Simulation summary

We ran DFT (PBEsol) on orthorhombic magnesium germanium nitride in Pna2_1, No. 33 (+1.5% (001) biaxial strain) and found that its first-shell N bond distance (max.) is 2.127 Å and its strain perpendicular to the (001) plane is -0.989 %.

We ran DFT (PBEsol) on Al7N2P3As2 in Imm2, No. 44 ([001] axis strained uniaxially by +1%) and found that its first-shell N bond distance (max.) is 2.033 Å and its mean ε_trans is -0.322 %.